Computed values

zinc-blende GaAs, substitutional Be impurity at the Ga site next to an As vacancy, in the q = 0 charge state
functional: r2SCAN
remark: the vacancy's electrons may be shared out unevenly
mean Bader charge on 3 As atoms at 2.8 Å from the defect centre: -1.02 e
mean Bader charge on 2 Ga atoms at 2.9 Å from the defect centre: 0.44 e
Bader charge of one Ga atom 3.6 Å from the defect center: 0.59 e
mean Bader charge on 2 As atoms at 4.0 Å from the defect centre: -0.64 e
mean Bader charge on 2 Ga atoms at 4.0 Å from the defect centre: 0.66 e
mean Bader charge on 2 As atoms at 4.2 Å from the defect centre: -0.66 e